Computed values

The etch step (*NH)2(*O)SiF + HF(g) + NH3(g) → (*NH)2SiF2 + *OH + NH3(g) (HF breaking the Si-O back bond, with NH3 as the proton's relay; NH in place of two of the site's O neighbours) on α-cristobalite SiO2 cut along the (101) plane and hydroxylated to 4.9 Q³ Si–OH groups per nm² (simulation box with 1.63 nm² in-plane area) was studied in r2SCAN+rVV10, where its highest occupied level of the slab (before the step, relative to vacuum) equals -7.33 eV, its lowest unoccupied level of the slab (before the step, relative to vacuum) equals -1.48 eV, its highest occupied level of the slab (after the step, with any gaseous product gone, relative to vacuum) equals -7.15 eV and its lowest unoccupied level of the slab (after the step, with any gaseous product gone, relative to vacuum) equals -1.35 eV.